* a 3-atom Nb cluster on monolayer MoS2, lowest form found, unreacted with the surface: rev-vdW-DF2 (remark: the same calculation in r2SCAN+rVV10 missed its lab check; rests on an intact structure that is metastable against reacting with the surface; the program warned about an electronic state) mean adsorption energy per atom relative to free atoms (positive = exothermic) 4.74 eV